First-principles data

amorphous In-Ga oxide (In:Ga = 3:1), defect-free, quenched sample 8 by HSE06 ΔSCF on r²SCAN geometries (remark: such values missed their lab check; a learned potential made the glass) -> change in the mean O 1s − In 3d binding energy difference relative to crystalline In₂O₃ -0.05 eV, change in the mean core-level separation Eb(O 1s) − Eb(Ga 2p) compared with the β-Ga₂O₃ crystal -0.47 eV
amorphous In-Ga mixed oxide with a molar In-to-Ga ratio of 1:1, non-defective by r²SCAN ΔSCF (remark: such values missed their lab check; a learned potential made the glass) -> sample-minus-crystalline In₂O₃ shift in the mean O 1s − In 3d binding-energy difference, max over 8 quenched samples 0.18 eV, 1σ spread of the change in the mean binding energy difference (O 1s − In 3d) across 8 quenched samples 0.06 eV